The lithium–sulfur complex ($\mathrm{Li_{Al}}$–$\mathrm{S_{N}}$) in wurtzite aluminum nitride [P6$_3$mc, hexagonal] (charge 0, spin 1/2, about Cs symmetry, nucleus: N with 4 Al at 1.89 to 1.90 Å, 2.88 Å from the atom with the most spin) was studied in PBEsol on HSE06 geometries, where its isotropic ¹⁴N hyperfine coupling a equals 1.64 MHz, its axial ¹⁴N hyperfine coupling b (A∥ = a + 2b) equals 2.34 MHz, its quadrupole coupling eQVzz/h of ¹⁴N equals 0.16 MHz and its net spin on the atom (in its Voronoi cell) equals 0.043 electrons.
the reaction Rh(C2H4)2(acac)* + O* → Rh(C2H4)2* + CH3C(O)2CHC(CH3)O* on Rh(100) (acac: acetylacetonate) was studied in harmonic transition-state theory on optB88-vdW//rev-vdW-DF2 (remark: the same calculation in rev-vdW-DF2 missed its lab check on barriers; only an estimate, as no saddle converged), where its log10 of the forward rate constant in s⁻¹ (200 °C, per site at unit coverages) equals -5.4, its log10 of the forward rate constant in s⁻¹ (300 °C, per site at unit coverages) equals -2.2, its log10 of the forward rate constant in s⁻¹ (400 °C, per site at unit coverages) equals 0.1 and its log10 of the backward rate constant in s⁻¹ (300 °C, per site at unit coverages) equals -3.7.
Within r2SCAN+rVV10, V_S near the a-Al$_2$O$_3$/1L-MoS$_2$ interface (1.5 Å into the monolayer MoS2 from interface 1, total charge +2, reaction: H in the S vacancy + H on a nearby anion → the vacancy + H2) (remark: one path at one site in one model; only H's modes are counted; not checked against measurements) is found to have a zero-point correction to the forward barrier (with hydrogen) of -0.040 eV, a zero-point correction to the forward barrier (with deuterium) of -0.028 eV, a zero-point correction to the reverse barrier (with hydrogen) of -0.043 eV, a zero-point correction to the reverse barrier (with deuterium) of -0.030 eV, a zero-point correction to the reaction energy (with hydrogen) of 0.003 eV and a zero-point correction to the reaction energy (with deuterium) of 0.002 eV.
The etch step (*Si)2(*SiI)SiI + H2O(g) + H2O(g) → (*Si)2(*SiI)Si(OH) + HI(g) + H2O(g) (H2O replacing I, with a second H2O as the proton's relay) on Si(100)-(2×1), with one I on each dimer atom (1.18 nm² cell) was studied in HSE06-D3(BJ)//r2SCAN+rVV10 with a CCSD(T) cluster correction (remark: r2SCAN+rVV10 missed its lab check on barriers; a higher saddle may lie on the way; includes the strain of a crowded layer), where its activation barrier (from the adsorbed state) equals 1.37 eV and its transition-state energy (relative to the separated reactants) equals 0.83 eV.